bare W(110) versus amorphous Si₃N₄ with 4.3 NH₂ and 4.3 NH per nm², initial uptake of MoCl5 after the inhibitor trimethoxy(phenyl)silane (100 Pa; a full layer wherever it stays), at 10 Pa precursor; transition-state theory on r2SCAN+rVV10 (no better than guessing on published processes) (remark: this method missed its lab check on sticking probabilities; first steps on ideal surfaces, not a film's selectivity; one patch of a glass that a learned potential made; the slab has a lower form; this approach missed its lab check on selectivity; uptake on Si3N4 may be too high; uptake on W(110) may be too high); log10 of the W(110)/Si₃N₄ uptake rate ratio at 250 °C 0.0; log10 of the W(110)/Si₃N₄ uptake rate ratio at 400 °C 0.1; log10 of the W(110)/Si₃N₄ uptake rate ratio at 550 °C 0.5